Compound, Symmetry, System, Theory, Result
Al4SnSe7, Pc, "Se vacancy, site 2a at 0.37 0.42 0.69, in the growth that favours it most", r²SCAN+rVV10 with HSE06 band edges, ΔE_f(q = +2) with the Fermi energy at the VBM 0.25 eV; ΔE_f(q = +1) with the Fermi energy at the VBM 1.33 eV; ΔE_f(q = 0) with the Fermi energy at the VBM 1.81 eV; ΔE_f(q = -1) with the Fermi energy at the VBM 4.57 eV; ΔE_f(q = -2) with the Fermi energy at the VBM 6.90 eV; ΔE_f(q = -3) with the Fermi energy at the VBM 10.21 eV
alpha-strontium metasilicate, C2/c, "substitutional fluorine on the oxygen site (FO), 8f position, fractional coordinates 0.22, 0.41, 0.38, synthesis conditions most favouring the defect", r²SCAN with HSE06 band edges, ΔE_f(q = +1) with the Fermi energy at the VBM -3.08 eV; ΔE_f(q = 0) with the Fermi energy at the VBM 2.31 eV; ΔE_f(q = -1) with the Fermi energy at the VBM 6.85 eV